Computed values

compound; system; theory; remark; result
sigma-5 (310)[001] symmetric tilt grain boundary in fcc Cu with Ni impurity; 0.81 nm² per solute atom; DFT-PBEsol; the same calculation in r2SCAN missed its lab check; segregation energy from a substitutional site in bulk Cu (negative if bound) (most stable site) 0.00 eV
amorphous SiO2 with 4.1 OH per nm²; "reaction Ru(chd)(CO)3 → Ru(chd)(CO)2* + CO (Ru(chd)(CO)3 = tricarbonyl(1,3-cyclohexadiene)ruthenium) at a full inhibitor layer of trimethoxy(propyl)silane (bound by Si(nPr)(OMe)3 + H* → SiC5H13O2* + CH4O; 2.8 per nm²), less one molecule per cell,, 1.45 nm² cell, gas at 10 Pa"; transition-state theory on rev-vdW-DF2//r²SCAN+rVV10; "not checked against measurements; an unconfirmed saddle; one patch of a glass that a learned potential made; the separated products may be too high; the slab has a lower form; with estimated vibrations"; "log10 of the net rate per site in s⁻¹, ignoring competing reactions (150 °C) -14.4; log10 of the net rate per site in s⁻¹, ignoring competing reactions (250 °C) -12.0; log10 of the net rate per site in s⁻¹, ignoring competing reactions (350 °C) -10.3"